Calculated properties

Ga_Hg (site 1 of 3) in ordered Cd0.625Hg0.375Se0.5Te0.5 in Pm (1 in every 6 substituted) was studied in HSE06 (remark: doubtful: it includes the strain energy of another functional's geometry), where its substitutional energy equals 0.13 eV.
Within rVV10, Sb_S (site 1 of 6) in MoWNbS6 in P3m1 (1 in every 24 substituted) is found to have a substitutional energy of 2.22 eV.
Bi substituting for Mn in MnAl12 in Im-3 (1 in 4) was studied in r2SCAN, where its substitutional energy equals 5.23 eV.
Within SevenNet-l3i5 (machine-learned potential), Se_Te in ordered ZnS0.75Te0.25 in Amm2 (1 in every 4 substituted) is found to have a substitutional energy of -0.92 eV.
Sb_Ta in MoNb2TaS8 in P-6m2 (1 in every 4 substituted) was studied in HSE06+D3(BJ) (remark: doubtful: it includes the strain energy of another functional's geometry), where its substitutional energy equals 5.38 eV.
Ge_As (next to 4 In) in ordered In0.75Ga0.25P0.25As0.75 in P1 (1 in every 12 substituted) was studied in r²SCAN+rVV10, where its substitutional energy equals 1.55 eV.
Mg_Ag in AgScSrTe3 in P21/m (1 in every 4 substituted) was studied in PBEsol, where its substitutional energy equals -0.43 eV.
Ru_V in RhV in P4/mmm (1 in every 16 substituted) was studied in SevenNet-l3i5 (machine-learned potential), where its substitutional energy equals -0.01 eV.
Within MACE-MPA-0 (machine-learned potential), Sn_Sb (next to 3 Al and 1 Ga) in ordered Ga0.375Al0.625As0.75Sb0.25 in Cm (1 in every 6 substituted) is found to have a substitutional energy of 0.69 eV.
Within SevenNet-0 (machine-learned potential), Mo_Cu in wurtz-stannite HgCu2SiSe4 (1 in every 8 substituted) is found to have a substitutional energy of 1.10 eV.
Pb_Al (site 1 of 3) in Al5W in P6322 (1 in every 40 substituted) was studied in r2SCAN, where its substitutional energy equals 2.81 eV.
Cd_Zn (site 1 of 4) in Zn9AgIr2 in P4/mmm (1 in every 36 substituted) was studied in HSE06 (remark: doubtful: it includes the strain energy of another functional's geometry), where its substitutional energy equals 0.16 eV.